First-principles data

CrNaSe₂ (space group No. 160), (112̄0)-oriented surface, 5.6 Å thick film | r2SCAN+rVV10 | work function 4.5 eV
Hf2TaIr (space group P4/mmm) | HSEsol | density of states within about 0.2 eV of the Fermi level 0.590 states/eV per atom | mean Fermi velocity 5.362 10⁵ m/s